DFT results

Crystal	Space group	System	Theory	Electronic density of states near the Fermi level (within about 0.2 eV) [states/eV per atom]
tetragonal Ta2W2VC5(110) slab	No. 139	d_slab = 8.7 Å	DFT-r2SCAN	0.457
Ni2CuSn4	R-3m	(0001) surface, 8.6 Å film	DFT-HSE06	0.542